beta-cristobalite-type GeO2 [I-42d] was studied in HSE06@PBE, where its calculated E_gap equals 5.64 eV. Experimentally, GeO2 (amorphous) has an optical gap of 5.63 eV.
SrMg2N2 [P-3m1] (+1.6% biaxial strain in the (0001) plane) was studied in HSE06+D3(BJ), where its calculated E_gap equals 2.83 eV.